First-principles data

According to r²SCAN+U, Ba7CaW16O48 [C2/m] has a calculated density of 7.09 g/cc and an E_compound − E_competing phases of 77 meV per atom.

At the r²SCAN level, In24GeSi23O72 [P312] shows a calculated density of 4.78 g/cc, an E_compound − E_competing phases of 79 meV per atom and an atomisation energy per atom of 5.45 eV atom⁻¹.